Simulation summary

V_O–H complex near the a-Hf0.5Zr0.5O2/a-SiO2 interface, within non-crystalline Hf0.5Zr0.5O2, 0.3 Å from interface no. 1 / r²SCAN (remark: one site in one model; a metastable level in HSE06; includes a wider rearrangement of the stack; its depth differs with its charge; the same calculation in HSE06 missed its lab check) / (0/-1) charge transition level above the VBM of amorphous Hf0.5Zr0.5O2 2.62 eV
elementary step COOH* → CO2* + H* on CO-covered Ru(10-15) with 8.9 preadsorbed CO per nm², simulation cell of 1.35 nm² in the surface plane / harmonic transition-state theory on r2SCAN+rVV10//rev-vdW-DF2 (remark: the same calculation in rev-vdW-DF2 missed its lab check on clean surfaces' barriers; the layer rearranges into a higher form than its reference, and a lower one may exist; the search may have missed a lower arrangement of the layer) / log₁₀ of the forward rate constant k_f (s⁻¹) at 200 °C 5.2 / log₁₀ of the forward rate constant k_f (s⁻¹) at 300 °C 6.5 / log₁₀ of the forward rate constant k_f (s⁻¹) at 400 °C 7.4 / log10 of the reverse rate constant in s⁻¹ at 300 °C, per site at unit coverages 3.7
gas-phase abstraction Cu(P(CH3)3)(acac) + OH → Cu(P(CH2)(CH3)2)(acac) + H2O, acac: acetylacetonate / ωB97X-D3(BJ) / partial atomic charge (Hirshfeld) on Cu in product 1 0.46 e / r_O–H (new bond in product 2) 0.96 Å / Mayer bond order of the second product's new oxygen–hydrogen bond 1.00 / Hirshfeld charge of the oxygen atom in the second product -0.33 e
Ge(110), with one F on each top Ge atom, etch step (*Ge)(*GeF)GeF2 + Br(g) → (*Ge)GeBrF2 + *GeF• (Br• breaking the Ge-Ge chain bond; once the site has reacted with 1 F2), 1.36 nm² cell / r2SCAN+rVV10 (remark: this method missed its lab check on barriers; no saddle was found; semilocal DFT tends to lower or remove radicals' barriers) / forward activation energy, relative to the initial state (IS) 0.00 eV
wurtzite ZnO [P63mc], Cu on Zn's site next to Na on Zn's site, charge 0, spin 1, about Cs symmetry, nucleus: O with 1 Cu at 1.84 Å, 2 Zn at 1.97 Å and 1 Na at 2.25 Å, 1.84 Å from the atom with the most spin / r2SCAN on HSE06 geometries / spin density integrated over the atom's Voronoi cell 0.264 electrons
clean Re(0001), ordered monolayer of the phosphonic acid C4H11O3P (R-PO(OH)2 → RPO3H* + ½ H2, R = butyl), molecules packed at 4.36 per nm², 2 to a cell / optB88-vdW on rev-vdW-DF2 geometries (remark: this kind of calculation missed its lab check; such changes were mostly too negative; noisy by about 0.05 eV) / ΔΦ -2.56 eV
amorphous oxide of In and Zn in the atomic ratio 1:3, O atom (neighbours Zn at 2.01 Å (which has 4 O), Zn at 2.04 Å (3 O), Zn at 2.05 Å (4 O), Zn at 2.10 Å (4 O), Zn at 2.44 Å (5 O); 3.21 Å from the defect) at an O vacancy with one H 2.2 Å away (charge -1; as H on metal; the missing O was bonded to 1 In and 3 Zn; the metals nearest to the vacant site are Zn at 1.6 Å, In at 1.9 Å, Zn at 2.1 Å, Zn at 2.2 Å and Zn at 3.2 Å) / r²SCAN (remark: not checked against measurements; a learned potential made the glass; the structure isn't a minimum in HSE06; it may ionize in a larger cell; metals trap two of the electrons, and in HSE06 such forms are almost never as stable as charge +1; without the cell's charged background, about 0.2 eV higher per unit of positive charge; with the core hole its sign may differ) / O 1s binding energy shift in the initial-state approximation, relative to the O mean in the pristine film -0.15 eV / initial-state oxygen 1s core-electron binding energy minus that of the same atom without the defect -0.26 eV
zinc-blende Si0.5Ge0.5, missing Si atom neighboring B substituting for Ge, atomically ordered alloy, C_3v-symmetric defect with q = -1 / HSE06 at r2SCAN's lattice (remark: the ground state's spin is unsure; another spin is lower in r2SCAN) / mean bond length d_B–Si from the defect B to its 3 nearest Si atoms (64-atom host supercell, 1×1×1 k-mesh) 2.040 Å
SiCl2 on the Si-terminated (110) surface of Mo3Si precovered with 4.4 Cl/nm², simulation cell of 1.35 nm² in the surface plane / rev-vdW-DF2 / shortest Cl-Mo distance (adsorbate Cl, surface Mo) 2.60 Å / shortest Si-Si bond length at the adsorbate/surface interface 2.36 Å / shortest Si-Mo distance (adsorbate Si, surface Mo) 2.45 Å / longest Cl-Si bond length in the adsorbate 2.22 Å
OH-terminated bixbyite Y2O3(111) with a bridging OH density of 3.1 nm⁻², Ti atom (in Cl3Ti; bonded to 3 Cl, and to 2 O of the surface) of the adsorbed product of the step O-H* + TiCl4 → O-TiCl3* + HCl, surface concentration Γ = 0.52 nm⁻² / r2SCAN ΔSCF on r2SCAN+rVV10 geometries (remark: not checked against measurements; the product may have lower forms; less sure, as electrons probably drifted into a level that the hole pulls down; less sure for a transition metal in a compound) / Ti 2p3/2 BE shift from Ti with 4 bonded Cl neighbors in TiCl4 vapor -4.14 eV / Ti 2p3/2 final-state shift (screening part only) vs. Ti bonded to 4 Cl in TiCl4(g) -0.91 eV
indium phosphide, H interstitial, charge 0, spin 1/2, about C3v symmetry, nucleus: In with 4 P at 2.54 to 2.57 Å and 1 H at 2.77 Å, 4.22 Å from the atom with the most spin, mean of 3 alike / HSE (remark: this charge is never the stable one) / spin density integrated over the atom's Voronoi cell 0.016 electrons / PAW-sphere s spin population of the atom 0.007 electrons / atomic p spin population ρ_p (PAW sphere) 0.009 electrons / N_d↑ − N_d↓ in the atom's PAW sphere 0.002 electrons
4H-silicon carbide [P6_3mc, No. 186], Ti substituting for Si neighboring O substituting for C, 4H polytype, charge +1, spin 1/2, on the hexagonal site of C and the quasi-cubic site of Si, about Cs symmetry, nucleus: Si with 4 C at 1.86 to 1.91 Å, 3.24 Å from the atom with the most spin / r2SCAN on HSE06 geometries (remark: the isotropic part lacks core polarization) / isotropic hyperfine constant a(²⁹Si) -46.7 MHz / ²⁹Si anisotropic hyperfine parameter b (with A∥ = a + 2b) -1.77 MHz